With AM05, we obtain for In2Pd12ZrHf in #139 (remark: doubtful: it includes the strain energy of another functional's geometry) an excess enthalpy over a mechanical mixture of P4/mmm HfPd6In and P4/mmm ZrPd6In of -0.063 meV atom⁻¹.